{"formula": "Co2Cu2Fe3", "sg": "C2/m", "xc": "MACE-MPA-0 (machine-learned potential)", "remark": "without LO-TO splitting", "highest phonon wavenumber at q = 0 (without LO–TO splitting) [cm^-1]": 242}
{"formula": "Cr4GaTl", "sg": "P4/nmm", "xc": "PET-OMat-S (machine-learned potential)", "remark": "doubtful: it relaxed to a cell whose proportions differ from the given one's by over 8%", "lowest q = 0 optical phonon frequency ν_opt (minus sign if imaginary) [cm^-1]": 39.08}
{"formula": "PbCd2ZnSe4", "sg": "P1", "case": "P1 order with 54% unlike pairs", "xc": "PBEsol", "relative energy taking the Cm atomic ordering with 46% unlike-species pairs as zero [meV/atom]": -14.14}
{"formula": "AsS", "sg": "Fm-3m", "case": "at 4.5 GPa", "xc": "TASK", "density of electronic states g(E) within roughly 0.2 eV on either side of the Fermi level [states/eV per atom]": 0.491, "average band velocity magnitude at E_F [10⁵ m/s]": 13.42}
{"formula": "CdSr2RhO5", "sg": "Immm", "xc": "r2SCAN", "mass density [g/cm3]": 6.111, "average nearest-neighbor distance ⟨d_NN⟩ [Å]": 2.163, "a [Å]": 3.711, "lattice parameter b [Å]": 5.924, "unit-cell edge length c [Å]": 11.63, "average of the 10 shortest interatomic distances from the Cd site [Å]": 2.810}
{"formula": "ordered Hf0.5Ti0.5Ag5", "sg": "I4/mmm", "case": "-1% uniaxial strain along [001]", "xc": "AM05", "density of electronic states g(E) within roughly 0.4 eV on either side of the Fermi level [states/eV per atom]": 0.573}
{"formula": "As2K4LiRb", "sg": "R-3m", "xc": "MACE-MPA-0 (machine-learned potential)", "remark": "without LO-TO splitting", "highest phonon wavenumber at q = 0 (without LO–TO splitting) [cm^-1]": 477}
{"formula": "AsP3Pd2Sr", "sg": "Imm2", "case": "-1.6% biaxial strain in the (010) plane", "xc": "PBEsol", "V/N [Å³ per atom]": 19}